Simulation summary

When Hf2TcGa2 intermetallic (Pbam) is calculated with r2SCAN, the average surface energy γ_avg of the Wulff particle is 2.11 J/m2, the surface area fraction of the dominant form on the equilibrium crystal shape is 24 %, the ECS flatness is 1.014, the Wulff shape elongation is 1.02, the Wulff crystal sphericity is 0.96 and the energy of formation of a 5 nm nanocrystal is -0.296 eV per atom.
We ran r2SCAN on MnNi6Al intermetallic (Fm-3m) and found that its average surface energy γ_avg of the Wulff particle is 2.26 J/m2, its surface area fraction of the dominant form on the equilibrium crystal shape is 56 %, its ECS flatness is 1, its Wulff shape elongation is 1, its Wulff crystal sphericity is 0.94 and its energy of formation of a 5 nm nanocrystal is -0.099 eV per atom.
When Li2Rh2C (lithium rhodium carbide) (P4/mmm) (face: (1 1 3)) is calculated with r2SCAN, the average surface energy γ_avg of the Wulff particle is 1.40 J/m2, the surface area fraction of the dominant form on the equilibrium crystal shape is 32 %, the ECS flatness is 1.77, the Wulff shape elongation is 1, the Wulff crystal sphericity is 0.90 and the energy of formation of a 5 nm nanocrystal is -0.036 eV per atom.
When Pr2Zn2I (P63/mmc) is calculated with r2SCAN+rVV10, the average surface energy γ_avg of the Wulff particle is 0.81 J/m2, the surface area fraction of the dominant form on the equilibrium crystal shape is 34 %, the ECS flatness is 1.84, the Wulff shape elongation is 1, the Wulff crystal sphericity is 0.90 and the energy of formation of a 5 nm nanocrystal is -0.566 eV per atom.
When ZrGeTe (P4/nmm) is calculated with LDA, the average surface energy γ_avg of the Wulff particle is 0.69 J/m2, the surface area fraction of the dominant form on the equilibrium crystal shape is 59 %, the ECS flatness is 3.2, the Wulff shape elongation is 1, the Wulff crystal sphericity is 0.74 and the energy of formation of a 5 nm nanocrystal is -0.742 eV per atom.
We ran r2SCAN on Sc4CoAs (P4/mcc) and found that its average surface energy γ_avg of the Wulff particle is 1.16 J/m2, its ECS flatness is 1, its Wulff shape elongation is 1.18, its Wulff crystal sphericity is 0.96 and its energy of formation of a 5 nm nanocrystal is -0.366 eV per atom.
When SrPdIn (Pnma) is calculated with PBEsol, the average surface energy γ_avg of the Wulff particle is 0.771 J/m2, the surface area fraction of the dominant form on the equilibrium crystal shape is 38 %, the ECS flatness is 1.13, the Wulff shape elongation is 1.06, the Wulff crystal sphericity is 0.94 and the energy of formation of a 5 nm nanocrystal is -0.511 eV per atom.
We ran r2SCAN+rVV10 on Ba2GeN (P21/c) and found that its average surface energy γ_avg of the Wulff particle is 0.59 J/m2, its surface area fraction of the dominant form on the equilibrium crystal shape is 21 %, its ECS flatness is 1.054, its Wulff shape elongation is 1.08, its Wulff crystal sphericity is 0.94 and its energy of formation of a 5 nm nanocrystal is -0.563 eV per atom.
We ran r2SCAN on VNiB (vanadium nickel boride) (Pnma) and found that its average surface energy γ_avg of the Wulff particle is 3.257 J/m2, its surface area fraction of the dominant form on the equilibrium crystal shape is 34 %, its ECS flatness is 1, its Wulff shape elongation is 1.04, its Wulff crystal sphericity is 0.95 and its energy of formation of a 5 nm nanocrystal is -0.340 eV per atom.
When CdAg2GeS4 (Pmn21) is calculated with r2SCAN+rVV10, the average surface energy γ_avg of the Wulff particle is 0.46 J/m2.
When Hf2Ta3Si4 (hafnium tantalum silicide) (Pnma) is calculated with r2SCAN, the average surface energy γ_avg of the Wulff particle is 2.22 J/m2, the surface area fraction of the dominant form on the equilibrium crystal shape is 16 %, the ECS flatness is 1.072, the Wulff shape elongation is 1.02, the Wulff crystal sphericity is 0.96 and the energy of formation of a 5 nm nanocrystal is -0.513 eV per atom.
When Sr5Ti5O13 (P4/m) is calculated with r2SCAN, the average surface energy γ_avg of the Wulff particle is 1.106 J/m2, the surface area fraction of the dominant form on the equilibrium crystal shape is 24 %, the ECS flatness is 1, the Wulff shape elongation is 1.08, the Wulff crystal sphericity is 0.95 and the energy of formation of a 5 nm nanocrystal is -3.124 eV per atom.
We ran r2SCAN+rVV10 on Mg3Rh2Cu intermetallic (P-3m1) and found that its average surface energy γ_avg of the Wulff particle is 1.775 J/m2, its ECS flatness is 1, its Wulff shape elongation is 1, its Wulff crystal sphericity is 0.95 and its energy of formation of a 5 nm nanocrystal is -0.169 eV per atom.
We ran r2SCAN on ZrCoGe3 (zirconium cobalt germanide) (Cmmm) (remark: with most of the surface rearranged) and found that its average surface energy γ_avg of the Wulff particle is 1.188 J/m2, its surface area fraction of the dominant form on the equilibrium crystal shape is 60 %, its ECS flatness is 1.03, its Wulff shape elongation is 1.06, its Wulff crystal sphericity is 0.93 and its energy of formation of a 5 nm nanocrystal is -0.203 eV per atom.
When beryllium arsenide (Ia-3) is calculated with r2SCAN+rVV10, the average surface energy γ_avg of the Wulff particle is 0.59 J/m2, the surface area fraction of the dominant form on the equilibrium crystal shape is 100 %, the ECS flatness is 1, the Wulff shape elongation is 1, the Wulff crystal sphericity is 0.85 and the energy of formation of a 5 nm nanocrystal is -0.064 eV per atom.
We ran r2SCAN on Co2CuGe2 (cobalt copper germanide) (Pnma) and found that its average surface energy γ_avg of the Wulff particle is 1.31 J/m2, its surface area fraction of the dominant form on the equilibrium crystal shape is 31 %, its ECS flatness is 1.02, its Wulff shape elongation is 1.207, its Wulff crystal sphericity is 0.95 and its energy of formation of a 5 nm nanocrystal is 0.177 eV per atom.
When CaPdGa2 intermetallic (Cmcm) is calculated with r2SCAN+rVV10, the average surface energy γ_avg of the Wulff particle is 1.192 J/m2, the surface area fraction of the dominant form on the equilibrium crystal shape is 23 %, the ECS flatness is 1.19, the Wulff shape elongation is 1.02, the Wulff crystal sphericity is 0.96 and the energy of formation of a 5 nm nanocrystal is -0.532 eV per atom.
We ran r2SCAN on ScZr2N3 (scandium zirconium nitride) (P-3m1) and found that its average surface energy γ_avg of the Wulff particle is 1.552 J/m2, its surface area fraction of the dominant form on the equilibrium crystal shape is 100 %, its ECS flatness is 1, its Wulff shape elongation is 1, its Wulff crystal sphericity is 0.81 and its energy of formation of a 5 nm nanocrystal is -1.872 eV per atom.
When HfCuGe (hafnium copper germanide) (Pnma) is calculated with r2SCAN, the average surface energy γ_avg of the Wulff particle is 1.698 J/m2, the surface area fraction of the dominant form on the equilibrium crystal shape is 30 %, the ECS flatness is 1.03, the Wulff shape elongation is 1.02, the Wulff crystal sphericity is 0.95 and the energy of formation of a 5 nm nanocrystal is -0.323 eV per atom.
We ran r2SCAN on MnCo intermetallic (Pm-3m) and found that its average surface energy γ_avg of the Wulff particle is 2.395 J/m2, its ECS flatness is 1, its Wulff shape elongation is 1, its Wulff crystal sphericity is 0.97 and its energy of formation of a 5 nm nanocrystal is 0.093 eV per atom.
We ran r2SCAN+rVV10 on Ce4Te3S4 (C2) and found that its average surface energy γ_avg of the Wulff particle is 0.665 J/m2, its surface area fraction of the dominant form on the equilibrium crystal shape is 28 %, its ECS flatness is 1.06, its Wulff shape elongation is 1.11, its Wulff crystal sphericity is 0.93 and its energy of formation of a 5 nm nanocrystal is -1.839 eV per atom.
When AlB2-type hafnium diboride (P6/mmm) is calculated with r2SCAN, the average surface energy γ_avg of the Wulff particle is 3.18 J/m2, the ECS flatness is 1.016, the Wulff shape elongation is 1, the Wulff crystal sphericity is 0.94 and the energy of formation of a 5 nm nanocrystal is -0.819 eV per atom.
We ran r2SCAN+rVV10 on Pd5AgSi (palladium silver silicide) (P4/mmm) and found that its average surface energy γ_avg of the Wulff particle is 1.787 J/m2, its surface area fraction of the dominant form on the equilibrium crystal shape is 30 %, its ECS flatness is 1.07, its Wulff shape elongation is 1, its Wulff crystal sphericity is 0.97 and its energy of formation of a 5 nm nanocrystal is -0.137 eV per atom.
We ran r2SCAN on Na2NiH4 (sodium nickel hydride) (I4/mmm) and found that its average surface energy γ_avg of the Wulff particle is 0.25 J/m2, its surface area fraction of the dominant form on the equilibrium crystal shape is 100 %, its ECS flatness is 1.14, its Wulff shape elongation is 1, its Wulff crystal sphericity is 0.84 and its energy of formation of a 5 nm nanocrystal is -0.203 eV per atom.
We ran r2SCAN on Mn7Fe intermetallic (Im-3m) and found that its average surface energy γ_avg of the Wulff particle is 1.717 J/m2, its surface area fraction of the dominant form on the equilibrium crystal shape is 56 %, its ECS flatness is 1, its Wulff shape elongation is 1, its Wulff crystal sphericity is 0.96 and its energy of formation of a 5 nm nanocrystal is 0.236 eV per atom.
When Ba6Ga2O10 (I4/m) is calculated with r2SCAN, the average surface energy γ_avg of the Wulff particle is 0.50 J/m2, the surface area fraction of the dominant form on the equilibrium crystal shape is 86 %, the ECS flatness is 1, the Wulff shape elongation is 1.12, the Wulff crystal sphericity is 0.87 and the energy of formation of a 5 nm nanocrystal is -2.468 eV per atom.
We ran r2SCAN on TiVGaN (P63mc) and found that its average surface energy γ_avg of the Wulff particle is 1.92 J/m2, its surface area fraction of the dominant form on the equilibrium crystal shape is 46 %, its ECS flatness is 1, its Wulff shape elongation is 1.47, its Wulff crystal sphericity is 0.93 and its energy of formation of a 5 nm nanocrystal is -0.907 eV per atom.
When Sc2Zr3N4 (C2/m) is calculated with r2SCAN, the average surface energy γ_avg of the Wulff particle is 1.53 J/m2, the surface area fraction of the dominant form on the equilibrium crystal shape is 66 %, the ECS flatness is 1.012, the Wulff shape elongation is 1.08, the Wulff crystal sphericity is 0.82 and the energy of formation of a 5 nm nanocrystal is -1.647 eV per atom.
When Ba2ZnTeO6 (C2/m) is calculated with r2SCAN+rVV10, the average surface energy γ_avg of the Wulff particle is 1.15 J/m2, the surface area fraction of the dominant form on the equilibrium crystal shape is 37 %, the ECS flatness is 1.03, the Wulff shape elongation is 1.37, the Wulff crystal sphericity is 0.908 and the energy of formation of a 5 nm nanocrystal is -2.155 eV per atom.
When ZrSrSiO5 (C2/c) is calculated with r2SCAN+rVV10, the average surface energy γ_avg of the Wulff particle is 1.26 J/m2, the surface area fraction of the dominant form on the equilibrium crystal shape is 31 %, the ECS flatness is 1.72, the Wulff shape elongation is 1.01, the Wulff crystal sphericity is 0.89 and the energy of formation of a 5 nm nanocrystal is -3.335 eV per atom.
When MnCo7 (Im-3m) is calculated with r2SCAN, the average surface energy γ_avg of the Wulff particle is 2.513 J/m2, the ECS flatness is 1, the Wulff shape elongation is 1, the Wulff crystal sphericity is 0.97 and the energy of formation of a 5 nm nanocrystal is 0.151 eV per atom.
When triclinic CaSi2O5 (face: (2 1 1)) is calculated with r2SCAN+rVV10, the average surface energy γ_avg of the Wulff particle is 1.25 J/m2, the surface area fraction of the dominant form on the equilibrium crystal shape is 31 %, the ECS flatness is 1.39, the Wulff shape elongation is 1.1, the Wulff crystal sphericity is 0.88 and the energy of formation of a 5 nm nanocrystal is -3.074 eV per atom.